Calculated properties

Within r2SCAN+SOC, the Sr2CaIr(0 1 0) surface (Pnma, orthorhombic) (4.8 Å thick film) is found to have a workfunction of 2.6 eV. Within HSE06+D3(BJ), an ultrathin sheet of HfPtSe2Te2 (Cm, monoclinic) (2-layer stack) (remark: doubtful) is found to have an ionization potential of 5.2 eV. Within r2SCAN+D3(BJ), As replacing S (site 2 of 2) in TiSn4S2Se8 (P3m1, trigonal) (sublattice concentration 1/6) is found to have a calculated occupied-unoccupied gap of 0.000 eV. Ag2SbTe2Se (Cmc21, orthorhombic) was studied in GGA-PBEsol, where its electronic DOS in a window of about ±0.4 eV centered on the Fermi energy equals 0.599 states/eV per atom, its isotropic shear modulus μ (Hill approximation) equals 4.15 GPa, its VRH Young's modulus equals 11.49 GPa, its ν_H equals 0.383, its v_L (polycrystal) equals 1.842 km/s and its polycrystalline transverse sound velocity equals 0.801 km/s. Within r²SCAN, Ga3Al2P3Sb2 (Imm2, orthorhombic) (remark: doubtful) is found to have an effective mass of electrons of 0.25 m_e. Within PBEsol+SOC, the (101) surface of Co2Pt3Cu (P4/mmm) (5.2 Å film) is found to have a workfunction of 5.2 eV. Pd6Cu3AgSb2 (Cm) was studied in GGA-PBEsol, where its electronic DOS in a window of about ±0.4 eV centered on the Fermi energy equals 0.372 states/eV per atom and its enthalpy of mixing ΔH_mix from the Cmmm end members Pd3Ag2Sb and Pd3Cu2Sb equals 10.34 meV per atom. Within r²SCAN, the (11-20) surface of IrPd5 (P-6m2) (6.8 Å film) is found to have an E_surf of 1.9 J m-2. Ti substituting for Fe (12-fold site) in Fe5Al8 (I-43m) (1 in 10) was studied in rMS-RPBEl (remark: doubtful: it includes the strain energy of another functional's geometry), where its substitution energy equals 0.6 eV. Within SevenNet-l3i5 (machine-learned potential), the YVGe(1 0 0) surface (P4/nmm, tetragonal) (5.8 Å thick film) is found to have an E_surf of 1.4 J m-2. A slab cut parallel to the (100) plane of CoZnSn (roughly 10 angstroms thick, using the ordered phase's crystallographic axes, outermost cobalt atoms replaced by iron) was studied in LDA, where its net magnetization equals 0.3 Bohr magnetons per atom. Within HSE, Ag replacing Ir in BaIrNiCu (R3m, rhombohedral) (sublattice concentration 1/8) is found to have an electronic DOS in a window of about ±0.4 eV centered on the Fermi energy of 0.319 states/eV per atom. A neutral Se-on-Ge antisite defect in Y4GeSnSe2 (I-4m2, tetragonal) (32-atom supercell) was studied in mBEEF, where its electronic DOS in a window of about ±0.4 eV centered on the Fermi energy equals 0.192 states/eV per atom. RhPd4 (R-3m) was studied in r2SCAN+rVV10, where its volume per atom equals 14 Å³/atom. Within MACE-MPA-0 (machine-learned potential), a neutral Xe interstitial in LaRu (P63/mmc) (32-atom cell, from the pure elements) is found to have a defect formation energy of 0.5 eV. Within vdW-DF3-opt2, the (110) surface of Pt4AuCu (P4/mmm) (3.9 Å film) (remark: doubtful: it includes the strain energy of another functional's geometry) is found to have an E_surf of 2.1 J m-2. Pb replacing Bi (site 2 of 3) in Sc3Bi2Se (C2/m, monoclinic) (sublattice concentration 1/12) was studied in r2SCAN-L, where its electronic DOS in a window of about ±0.4 eV centered on the Fermi energy equals 0.447 states/eV per atom. Hf3Ti3AlIn (Pmm2, orthorhombic) was studied in PET-OMAD-S (machine-learned potential), where its volume per atom equals 19 Å³/atom. The (110) surface of Y2NiIn (P4/mmm) (4.8 Å film) was studied in MGGAC, where its calculated bandgap energy equals 0.0 eV. the CsYHgSe3(1 1 0) surface (Cmcm, orthorhombic) (4.1 Å thick film) was studied in r²SCAN, where its E_surf equals 0.4 J m-2. Cd substituting for Sb in Hf4AlC2Sb (P-6m2) (1 in 4) was studied in GGA-PBEsol, where its substitution energy equals 0.2 eV. TaAlCu4 (F-43m, cubic) was studied in GGA-PBEsol, where its electronic DOS in a window of about ±0.4 eV centered on the Fermi energy equals 0.709 states/eV per atom. Within HSE, Ga replacing Zn in ZnTe (P6422, hexagonal) (sublattice concentration 1/12) (remark: doubtful) is found to have a cell spin magnetic moment of 0.000 Bohr magnetons and a largest local magnetic moment (spin contribution) of 0.000 Bohr magnetons. Within r²SCAN, Au substituting for Li in LiIrSn4 (Fmmm) (1 in 4) is found to have an electronic DOS in a window of about ±0.4 eV centered on the Fermi energy of 0.231 states/eV per atom. Ir replacing Al in Cr2AlC MAX phase (P63/mmc, hexagonal) (sublattice concentration 1/8) was studied in r²SCAN (remark: doubtful: the cells may be in different spin or electronic states, so their differences needn't come from the stated change), where its substitution energy equals -0.7 eV. Within r²SCAN, the RhCoP(1 0 0) surface (P4/nmm, tetragonal) (19.2 Å thick film) is found to have an electronic DOS in a window of about ±0.2 eV centered on the Fermi energy of 0.810 states/eV per atom. Within HSE, a neutral Nb vacancy in NbWGe2Si2 (P4mm, tetragonal) (pure-element reservoirs, 24-atom supercell) (remark: doubtful: it includes the strain energy of another functional's geometry) is found to have a defect formation energy of 4.6 eV. P replacing S (next to 3 Ca and 3 Sb) in Ca3Sb2S4Te2 (R-3m, rhombohedral) (sublattice concentration 1/16) was studied in LDA (remark: doubtful: it includes the strain energy of another functional's geometry), where its substitution energy equals 2.1 eV. the Pt3Au2Cu4(1 0 0) surface (C2/m, monoclinic) (4.0 Å thick film) was studied in BEEF-vdW, where its electronic DOS in a window of about ±0.2 eV centered on the Fermi energy equals 0.592 states/eV per atom. ZrTiAs (I4/mmm, tetragonal) was studied in r²SCAN, where its second-order elastic constant C33 equals 271.8 GPa, its second-order elastic constant C44 equals 68.98 GPa, its ν_H equals 0.275, its v_L (polycrystal) equals 6.072 km/s, its polycrystalline transverse sound velocity equals 3.385 km/s and its θ_D from elastic constants equals 430.6 K. Within DD-RSH-CAM, P replacing N (site 2 of 3) in YWN3 (Pm, monoclinic) (sublattice concentration 1/21) is found to have a calculated largest gap near E_F of 1.724 eV and a calculated occupied-unoccupied gap of 1.724 eV. the RhCu4Al5(1 1 0) surface (P4/m, tetragonal) (13.9 Å thick film) was studied in HSE (remark: doubtful), where its electronic DOS in a window of about ±0.2 eV centered on the Fermi energy equals 0.246 states/eV per atom.